r2SCAN predicts that KTi5Se8 (space group C2/m, No. 12) has a N(E_F) of 0.42 per eV per atom. r2SCAN gives ScMgCu2 (space group Fm-3m, No. 225) a N(E_F) of 0.58 per eV per atom. r2SCAN predicts that Zr2CdIn (space group Cmmm, No. 65) has a N(E_F) of 0.69 per eV per atom. r²SCAN+rVV10 predicts that Ca4Au2Bi5 (space group P2/m, No. 10) has a N(E_F) of 0.38 per eV per atom. r2SCAN gives CoAgZn6 (space group P4/mmm) a N(E_F) of 0.20 per eV per atom. r2SCAN gives Ni2RuRh (space group I-4m2) a N(E_F) of 0.96 per eV per atom. r2SCAN predicts that Ni2Sc3B2N3 (space group I4/mmm, No. 139) has a N(E_F) of 0.31 per eV per atom. r²SCAN+rVV10 predicts that Ba2Eu2Sb2O (space group I4/mmm, No. 139) has a N(E_F) of 0.096 per eV per atom.